Calculated properties

HSE06 ΔSCF on r²SCAN geometries gives a Zn atom (neighbours O at 1.93, 1.95 and 1.98 Å; H at 1.70 Å; nearest metal Ga at 3.07 Å; 1.7 Å from the defect) at an O vacancy holding two H (charge 0; as two H on metals; the missing O was bonded to 2 In and 1 Zn; nearest metals In at 2.0 Å, Zn at 2.1 Å, In at 2.1 Å, Zn at 3.6 Å and Zn at 3.6 Å) in low-density amorphous structure of InGaZnO$_4$ at 5.53 grams per cubic centimetre (remark: not checked against measurements; a learned potential made the glass) a XPS chemical shift ΔE$_b$ of the Zn 2p level relative to its mean in the defect-free film of 0.10 eV. r²SCAN+rVV10//rev-vdW-DF2 predicts that the reaction H2O* → OH* + H* on Mo(110) precovered with 10.7 F per nm² (1.12 nm² cell) (remark: the same calculation in rev-vdW-DF2 missed its lab check on clean surfaces' barriers; the layer has a lower arrangement that the search missed; the barrier may be too high, as the path starts above the reactants' lowest state) has an energy barrier for the surface reaction from the adsorbed initial state of 0.94 eV, a reverse reaction barrier with respect to separately adsorbed products of 1.98 eV and a difference in gas-referenced transition-state energy between the covered and clean surfaces (covered − clean) of 0.26 eV. DFT-PBEsol gives Co substituting for Ru at an ⟨a⟩-type edge dislocation on the prismatic plane in elemental ruthenium (Ru) (P6$_3$/mmc) (dislocation with 1/3⟨11-20⟩ Burgers vector on the (1$\bar{1}$00) slip plane, line sense along [0001], supercell length 8.5 Å per defect along the line) a shortest interatomic distance to Co in the bulk crystal of 2.61 angstrom and a net charge on the cobalt atom from Löwdin population analysis, in the bulk of 0.36 e. transition-state theory on rev-vdW-DF2//r²SCAN+rVV10 predicts that the reaction O-SiMe2(NMe2)* + H2O2 → O-SiMe(NMe2)(OMe)* + H2O (oxidant's insertion; following O-H* + SiMe2(NMe2)2 → O-SiMe2(NMe2)* + HNMe2; the grafted Si is bonded to one O of the surface) on alpha-cristobalite SiO$_2$ (101) surface, single silanol coverage 4.9 /nm² (A = 1.63 nm² per surface cell) (remark: not checked against measurements; a structure isn't fully relaxed) has a base-10 logarithm of the rate constant (s⁻¹) at 300 °C, with the adsorbed state as the initial state of -1.7 and a base-10 logarithm of the rate constant (s⁻¹) at 400 °C, with the adsorbed state as the initial state of 0.5. DD-PBE0 on HSE06 geometries predicts that Sb on the Si site (Sb$_\text{Si}$) in beta-trisilicon tetranitride (P6$_3$/m) (0 charge state, S = 1/2, symmetry close to Cs) (remark: this charge is never the stable one) has a total spin-up minus spin-down population of the N atoms of 0.61 electrons, a total spin-up minus spin-down population of the Sb atoms of 0.32 electrons and a total spin-up minus spin-down population of the Si atoms of 0.07 electrons. HSE06 ΔSCF gives a Si atom (bonded to 3 Si at 2.34 to 2.35 Å and 1 Ge at 2.41 Å; 2.4 Å from the defect's centre; 6.0 Å into the Si0.75Ge0.25 from the Si0.75Ge0.25/SiO2 interface at the channel's lower face) at interstitial H (charge -1; 7.5 Å into the Si0.75Ge0.25 from the Si0.75Ge0.25/SiO2 interface at the channel's lower face) in a stack of HfO2/SiO2 on Si0.75Ge0.25(001) strained to Si (remark: atoms' shifts narrowly missed their lab check; one small model of the interface; the alloy is an ordered stand-in; the frozen core made Si's shifts 12% too large in test molecules) a Si 2p XPS chemical shift relative to the average binding energy inside defect-free Si$_{0.75}$Ge$_{0.25}$ of -0.29 eV. r²SCAN+rVV10 predicts that the reaction Si-N + HF → Si-F + H-N of one molecule with one Si-N bond in H-containing amorphous SiOCN (11 at.% H, simulated as Si$_{40}$O$_{40}$N$_{18}$C$_{10}$H$_{14}$) (for one 1.75 Å Si–N linkage singled out for a low-lying reaction product, its attacked Si joined to 2 O and 2 N and its outgoing N bridging 3 Si at 125° and 126° to the linkage) (remark: the glass is a bond-switching model) has a calculated band gap at Γ of the host cell before the molecule is added of 4.34 eV, a calculated HOMO–LUMO gap of the reactant-complex cell at Γ of 4.35 eV, a calculated gamma-point energy gap of the simulation cell at the TS geometry of 4.41 eV and a calculated E$_g$(Γ) of the product cell of 4.28 eV. r²SCAN ΔSCF predicts that a Zn atom (with a share of the trapped electrons; neighbours O at 1.93, 1.94 and 2.15 Å; nearest metal In at 2.64 Å; 1.76 Å from the defect) at an O vacancy holding one H (charge -1; as H on metal; the missing O was bonded to 2 In, 1 Ga and 1 Zn; nearest metals Zn at 1.8 Å, In at 1.8 Å, Zn at 2.5 Å, In at 2.7 Å and In at 3.5 Å) in amorphous In-Ga-Zn oxide (In:Ga:Zn = 4:1:1) (remark: not checked against measurements; a learned potential made the glass; it may ionize in a larger cell; metals trap two of the electrons, and in HSE06 such forms are almost never as stable as charge +1; without the cell's charged background, about 0.2 eV higher per unit of positive charge) has a XPS chemical shift ΔE$_b$ of the Zn 2p level relative to its mean in the defect-free film of -0.20 eV. harmonic transition-state theory on r²SCAN+rVV10//rev-vdW-DF2 predicts that the transfer of one hydrogen atom from HCOOH* to the surface, leaving HCOO*, on Rh(111) initially covered with 1.9 Cp rings/nm² (in-plane cell area 1.57 nm²) (remark: the same calculation in rev-vdW-DF2 missed its lab check on clean surfaces' barriers; an adsorbed state may be short-lived; the slab's lower magnetic state isn't used) has a log10 of the rate constant of the forward reaction in s⁻¹ at 200 °C of 12.4, a log10 of the rate constant of the forward reaction in s⁻¹ at 300 °C of 12.5 and a log10 of the rate constant of the forward reaction in s⁻¹ at 400 °C of 12.6. PBEsol on r²SCAN geometries predicts that interstitial F (1.8 Å into the amorphous HfO2 from the electrode's outer plane; nearest its centre are F at 0.0 Å, Ti at 2.0 Å and Hf at 2.1 Å) in a stack of amorphous layers of HfO$_2$ and SiO$_2$ between TiN(001) contacts with 1.7 × 10¹⁴ cm⁻² of additional oxygen (remark: atoms' shifts narrowly missed their lab check; one small model of the interface; includes a wider rearrangement of the stack) has an initial-state Ti 2p XPS shift produced by the defect at a single atomic site 3.3 Å from its center of 0.06 eV, an initial-state Hf 4f XPS shift produced by the defect at a single atomic site 3.3 Å from its center of 0.00 eV and an initial-state O 1s XPS shift produced by the defect at a single atomic site 3.3 Å from its center of -0.34 eV. DD-r²SCAN gives interstitial H in HfO2 (Pca21) (net spin 1 μB at charge 0 and 0 μB at charge -1, in a metastable form at charge 0) (remark: one charge is never the lowest (negative U); such barriers missed their lab check, and real ones can be far lower) a Marcus activation energy for electron capture by the defect in charge state 0 of 0.31 eV and a ΔE$_b$ for h⁺ capture (Marcus), initial charge state -1 of 0.08 eV. DFT-r2SCAN gives an unsupported (100) film with a thickness of 0.71 nm, made of cobalt disilicide (CoSi$_2$) (Fm$\bar{3}$m) (5 atomic layers thick, Si-terminated top and bottom, top side covered with 7.1 ordered F adatoms per nm²) an adsorbate height h_F measured from the film's topmost atom of 1.55 angstrom and a shortest F–Si adsorbate–substrate distance of 1.62 angstrom. B2GP-PLYP-D3(BJ)//ωB97X-D3(BJ) predicts that the gas-phase ion-pair formation e⁻ + Si(allyl)(OMe)3 → Si(allyl)(OMe)2⁺ (rearranged) + OCH3⁻ + e⁻ (remark: not checked against measurements) has a thermodynamic threshold energy at 0 K of 9.57 eV. PBEsol on HSE06 geometries gives interstitial Fe next to interstitial H in diamond cubic Si (Fd-3m) (charge +2, spin 3/2, about Cs symmetry, nucleus: H with 2 Si at 1.59 to 1.60 Å, part of the defect, 3.39 Å from the atom with the most spin) an A$_{iso}$(¹H) of 0.99 MHz, a ¹H dipolar hyperfine coupling T (A∥ = a$_{iso}$ + 2T) of 1.18 MHz and a ∫(ρ↑ − ρ↓) dV over the atom's Voronoi cell of -0.004 electrons. transition-state theory on r²SCAN+rVV10 gives an isolated Ni adatom on W(110) (remark: this method missed its lab check on barriers) a k$_{hop}$ per path along the easiest direction (T = 25 °C) of 4600 s⁻¹, a k$_{hop}$ per path along the easiest direction (T = 100 °C) of 220000 s⁻¹, a k$_{hop}$ per path along the easiest direction (T = 250 °C) of 1.7e+07 s⁻¹ and a k$_{hop}$ per path along the easiest direction (T = 400 °C) of 2e+08 s⁻¹. ωB97M-V//ωB97X-D3(BJ) predicts that the loss of Cl⁻ from ZrCl$_2$(NH$_2$)$_2$ on gas-phase electron attachment to leave neutral ZrCl(NH$_2$)$_2$ (remark: not checked against measurements) has a thermodynamic threshold energy at 0 K of 1.51 eV.